derived from the RPA on formation and cohesion (on PBEsol's orbitals) predicts that Li₄Pd (I4/m, tetragonal) has a RPA formation energy per Li atom of -0.27 eV. derived from the RPA on formation and cohesion (on r2SCAN's orbitals) gives Li8SnSi (I41/a) a RPA formation energy per Li atom of -0.37 eV. derived from the RPA on formation and cohesion (on PBEsol's orbitals) predicts that LiCuAu2 (P4/mmm) has a RPA formation energy per Li atom of -1.20 eV.